Computed values

gas-phase protonolysis of the hfac ligand of Ir(hfac)(CO)2 by HCl, forming IrCl(CO)2 and Hhfac, Hhfac: hexafluoroacetylacetone (enol), hfac: hexafluoroacetylacetonate | transition-state theory with Eckart tunneling on r2SCAN-D4//ωB97X-D3(BJ) (remark: the same calculation in ωB97M-V missed its lab check on rates) | log10(k_∞/cm³ molecule⁻¹ s⁻¹) at 100 °C: -23.6 | log10(k_∞/cm³ molecule⁻¹ s⁻¹) at 200 °C: -21.3 | log10(k_∞/cm³ molecule⁻¹ s⁻¹) at 300 °C: -19.8 | log10(k_∞/cm³ molecule⁻¹ s⁻¹) at 400 °C: -18.7